Calculated properties

amorphous Ga-Zn oxide (Ga:Zn = 5:1), Ga atom (bonded to 4 O; 3.95 Å from the defect) at interstitial H (charge +1; as a hydroxyl; nearest metals Ga at 2.3 Å, Ga at 2.4 Å, Ga at 2.5 Å, Ga at 2.6 Å and Ga at 3.4 Å) by LAK on r²SCAN geometries (remark: such values missed their lab check; a learned potential made the glass; includes a lasting rearrangement of the glass) => gallium-71 quadrupolar coupling C_Q -8.6 MHz
amorphous InGaZnO_x (In/Ga/Zn molar ratio 2/3/1), Ga atom (neighbours O at 1.86, 1.91, 1.94 and 2.26 Å; H at 1.68 Å; nearest metal Zn at 3.02 Å; 1.68 Å from the defect) at an O vacancy with one H 5.5 Å away (charge +1; as H on metal; the missing O was bonded to 1 In and 2 Ga; the metals nearest to the vacant site are Ga at 1.8 Å, Ga at 2.1 Å, In at 2.3 Å, Ga at 2.8 Å and Ga at 3.3 Å) by HSE06 on r²SCAN geometries (remark: such values missed their lab check; a learned potential made the glass) => gallium-71 quadrupolar coupling C_Q -25.0 MHz, η (EFG) 0.51